compound, case, method, remark, shortest bond length O-Al [Å], longest bond length O-Al [Å], bond length O-Mo (to the adsorbate) [Å]
bare α-Al2O3(0001), "surface O atom (bonded to 2 Al, and to Mo of the adsorbate; 0.1 Å below the adsorbate-free surface's top heavy atom) beside the adsorbed product of the step MoF6 → MoF5* + F*, coverage 0.73 per nm²", r²SCAN+rVV10, the product may have lower forms, 1.94, 2.06, 1.81